Calculated properties

* ZnGa2TiN4 (Pmn21): DFT-r2SCAN net spin moment 0.00 μB/atom
* ordered LiI0.5Br0.5 (I-42d): DFT-r2SCAN V/N 28.8 Å³ per atom